When the sublimation Au2(C10H17N2)2(s) → Au2(C10H17N2)2(g) (C10H17N2 has SMILES CC1(C)CC2CC(C)(C)[N-]C2=N1) (molecular crystal, space group Pbca, 4 formula units per primitive cell) is calculated with r2SCAN+rVV10//rev-vdW-DF2 (remark: the same calculation in rev-vdW-DF2 missed its lab check on differences between like compounds), the latent heat of sublimation at 298 K is 167.0 kJ mol⁻¹. When solid Zr(C13H14)(OMe)(Me) (C13H14 has SMILES CC(C)(c1ccc[cH-]1)c1ccc[cH-]1) (molecular crystal, space group P21/c, 4 formula units per primitive cell) is calculated with r2SCAN-D4//rev-vdW-DF2 (remark: the same calculation in rev-vdW-DF2 missed its lab check on differences between like compounds), the latent heat of sublimation at 298 K is 92.2 kJ mol⁻¹. When solid Ti(C4H12AsClN2)(NMe2)Cl3 (C4H12AsClN2 has SMILES CN(C)[As](Cl)N(C)C) (molecular crystal, space group P21/c, 4 formula units per primitive cell) is calculated with PBE0-D4//rev-vdW-DF2 (remark: the same calculation in rev-vdW-DF2 missed its lab check on differences between like compounds), the latent heat of sublimation at 298 K is 112.0 kJ mol⁻¹. We ran r2SCAN+rVV10//rev-vdW-DF2 on solid Ni(C8H16N3S2)2 (C8H16N3S2 has SMILES CCN(CC)C([S-])=NC(=S)N(C)C) (molecular solid, space group: P21/c, formula units per primitive cell: 2) (remark: the same calculation in rev-vdW-DF2 missed its lab check on differences between like compounds) and found that its latent heat of sublimation at 298 K is 225.4 kJ mol⁻¹. When the sublimation Li2(hmds)2(C4H10O)2(s) → Li2(hmds)2(C4H10O)2(g) (C4H10O has SMILES CCOCC) (molecular crystal, space group P-4n2, 2 formula units per primitive cell) is calculated with r2SCAN-D4//rev-vdW-DF2 (remark: the same calculation in rev-vdW-DF2 missed its lab check on differences between like compounds), the latent heat of sublimation at 298 K is 129.3 kJ mol⁻¹. When solid Mg(tmeda)(hfac)2 (molecular solid, space group: C2/c, formula units per primitive cell: 2) is calculated with rev-vdW-DF2 (remark: this method missed its lab check on differences between like compounds; this functional's sublimation energies depend on the pseudopotentials), the latent heat of sublimation at 298 K is 116.4 kJ mol⁻¹. When solid Hf(C6H10NO)2(NEt2)2 (C6H10NO has SMILES CN=C(C)C=C(C)[O-]) (molecular crystal, C2/c symmetry, primitive-cell Z = 2, hypothetical structure with the Zr analogue as template) is calculated with rev-vdW-DF2 (remark: this method missed its lab check on differences between like compounds; this functional's sublimation energies depend on the pseudopotentials), the latent heat of sublimation at 298 K is 132.0 kJ mol⁻¹.